With PET-OMAD-S (machine-learned potential), we obtain for ordered In0.75Ga0.25Lu (#123) (remark: without LO-TO splitting) a top optical phonon of 157 cm-1.
Calculations on NbHfSi4C6 (#8) with MACE-MPA-0 (machine-learned potential) (remark: without LO-TO splitting) yield a top optical phonon of 585 cm-1.
Calculations on antiperovskite Ba3SnO (Pm-3m) (-1.5% uniaxial strain along [001]) with r2SCAN meta-GGA (remark: without LO-TO splitting) yield a top optical phonon of 192 cm-1.
Calculations on InCoFe (#156) with PET-OMat-S (machine-learned potential) (remark: without LO-TO splitting) yield a top optical phonon of 248 cm-1.
Calculations on AlVIr2 (#225) with PET-OMat-S (machine-learned potential) (remark: without LO-TO splitting) yield a top optical phonon of 302 cm-1.
With DFT (PBEsol), we obtain for TiCoY2O6 (#148) (remark: without LO-TO splitting) a top optical phonon of 700 cm-1.
With MACE-MPA-0 (machine-learned potential), we obtain for Ir6CrZr (#123) (remark: without LO-TO splitting) a top optical phonon of 219 cm-1.
Calculations on SnRhSc (#62) with MACE-MPA-0 (machine-learned potential) (remark: without LO-TO splitting) yield a top optical phonon of 227 cm-1.
Calculations on BeHg3S4 (P-43m) with PET-MAD-S 1.6 (machine-learned potential) (remark: without LO-TO splitting) yield a top optical phonon of 482 cm-1.
With DFT (PBEsol), we obtain for ordered Cd0.8Mg0.2S0.8Te0.2 (#44) (remark: without LO-TO splitting) a top optical phonon of 338 cm-1.
With CHGNet 0.3.0 (machine-learned potential), we obtain for Cu3NiO6 (#65) (remark: without LO-TO splitting) a top optical phonon of 615 cm-1.
Calculations on VRu3 (Imm2) with PET-OMat-S (machine-learned potential) (remark: without LO-TO splitting) yield a top optical phonon of 240 cm-1.
Calculations on NiAl3 (Pmmm) (+0.8% biaxial strain in the (001) plane) with PET-OMAD-S (machine-learned potential) (remark: without LO-TO splitting) yield a top optical phonon of 432 cm-1.
Calculations on AlYB2O6 (#148) with DFT (PBEsol) (remark: without LO-TO splitting) yield a top optical phonon of 1245 cm-1.
Calculations on HgPb2S2Te (#119) with PET-OMat-S (machine-learned potential) (remark: without LO-TO splitting) yield a top optical phonon of 212 cm-1.
With PET-OMAD-S+D3(BJ) (machine-learned potential), we obtain for C24H18N6 (#2) (remark: without LO-TO splitting) a top optical phonon of 3109 cm-1.